r2SCAN meta-GGA gives BaCu2GaGe in P4/nmm, tetragonal an occupation n_4p per Ga atom of 2.5, a centre of gravity of the occupied Ga 4p states with respect to the Fermi energy of -2.54 eV, an occupation n_4s per Ge atom of 1.7, a centre of gravity of the occupied Ge 4s states with respect to the Fermi energy of -8.28 eV, an occupation n_4p per Ge atom of 3.6 and a centre of gravity of the occupied Ge 4p states with respect to the Fermi energy of -2.35 eV. HSE06 hybrid DFT predicts that Tl2PbZnF6 in R-3, rhombohedral has a calculated direct band gap of 4.88 eV, a calculated E_gap with SO coupling of 4.54 eV and a calculated minimum direct band gap with spin-orbit coupling of 4.66 eV.